[HISS] InGaZnO4 (P2/m), vacancy of O next to a vacancy of Zn, with its cations ordered, on the O site with 2 Ga + 2 Zn neighbours at a mean 1.99 Å, net spin 1 μB at charge +1 and 0 μB at charge 0 (remark: one charge is never the lowest (negative U); such values missed their lab check): relaxation energy (charge +1, from the geometry of charge 0) = 1.17 eV, Huang Rhys factor (charge +1, from the geometry of charge 0) = 34, effective phonon energy (charge +1, along the +1/0 configuration coordinate) = 30 meV, relaxation energy (charge 0, from the geometry of charge +1) = 1.31 eV, Huang Rhys factor (charge 0, from the geometry of charge +1) = 34, effective phonon energy (charge 0, along the +1/0 configuration coordinate) = 35 meV
[DFT (r2SCAN)] 4H-SiC, vacancy-O pair (V_Si–O_C), hk pair with h on the C sublattice and k on the Si sublattice, net magnetic moment 1 μB when the charge is +1 and 2 μB when it is 0 (remark: may be a broken-symmetry spin state; such values missed their lab check): relaxation energy (charge +1, from the geometry of charge 0) = 0.24 eV, Huang Rhys factor (charge +1, from the geometry of charge 0) = 3.4, effective phonon energy (charge +1, along the +1/0 configuration coordinate) = 57 meV, relaxation energy (charge 0, from the geometry of charge +1) = 0.24 eV, Huang Rhys factor (charge 0, from the geometry of charge +1) = 3.5, effective phonon energy (charge 0, along the +1/0 configuration coordinate) = 57 meV
[DFT (r2SCAN)] monoclinic HfO2 (P21/c), Li on Hf's site, net spin 3 μB at charge +2 and 2 μB at charge +1 (remark: the same atoms are lower as another defect; the spin is unsure; one charge would lose its carrier to a band; depends on the cell's size; from an extrapolated curve; such values missed their lab check): relaxation energy (charge +2, from the geometry of charge +1) = 0.34 eV, Huang Rhys factor (charge +2, from the geometry of charge +1) = 5.9
[DD-r2SCAN] diamond cubic Si (Fd-3m), interstitial Ir atom (Irᵢ), spin magnetic moments of 1 and 0 μB in charge states 0 and -1, respectively (remark: such values missed their lab check): relaxation energy (charge 0, from the geometry of charge -1) = 0.18 eV, Huang Rhys factor (charge 0, from the geometry of charge -1) = 17, effective phonon energy (charge 0, along the 0/-1 configuration coordinate) = 11 meV, relaxation energy (charge -1, from the geometry of charge 0) = 0.19 eV, Huang Rhys factor (charge -1, from the geometry of charge 0) = 18, effective phonon energy (charge -1, along the 0/-1 configuration coordinate) = 10 meV